Computed values

## La5YAs6 (space group C2/m), (010) surface, 6.4 Å film
LDA results
N(E) within ~0.2 eV of EF: 0.546 states/eV per atom

## V8Mo intermetallic (space group I4/mmm)
N12 results
N(E) within ~0.2 eV of EF: 1.585 states/eV per atom

## La6RhSn2 intermetallic (space group P-62m), (10-10) facet, 22.0 Å film
PBEsol results
N(E) within ~0.2 eV of EF: 1.121 states/eV per atom

## LaScSe2, (11-20) film, about 12 Å thick (on the ordered crystal's own axes)
r2SCAN results
N(E) within ~0.2 eV of EF: 0.501 states/eV per atom

## Np2Rh2In intermetallic (space group P4/mbm)
LDA results
N(E) within ~0.2 eV of EF: 2.768 states/eV per atom
spin polarization around the Fermi energy: 74.71 %
maximum local spin moment: 3.048 Bohr magnetons

## CaAu2In2 intermetallic, (100)-oriented slab, about 9 Å thick (on the ordered crystal's own axes), with Sn for the outermost In
HSE06 results
N(E) within ~0.2 eV of EF: 0.480 states/eV per atom

## MgPt2Al intermetallic (space group P4/mmm), (110) facet, 10.2 Å film
HSE12s+SOC results
N(E) within ~0.2 eV of EF: 0.321 states/eV per atom

## (101)-oriented ThCr2Si2-type BaFe2As2 surface, 7.5 Å film
PBEsol results
N(E) within ~0.2 eV of EF: 0.797 states/eV per atom
spin polarization around the Fermi energy: -29.95 %
maximum local spin moment: 1.862 Bohr magnetons

## (11-20)-oriented ordered Cs1.5Rb1.5Bi surface (space group P3m1), 16.1 Å film
N12 results
N(E) within ~0.2 eV of EF: 0.837 states/eV per atom

## Ta2W (space group P-3m1), (11-20) surface, 9.1 Å film
r2SCAN results
N(E) within ~0.2 eV of EF: 0.937 states/eV per atom

## LiO3 (space group Imm2), (010) surface, 7.5 Å film
TASK results
N(E) within ~0.2 eV of EF: 0.202 states/eV per atom

## Pt4CuGa intermetallic (space group C2/m), (100) facet, 11.0 Å film
PBEsol results
N(E) within ~0.2 eV of EF: 0.734 states/eV per atom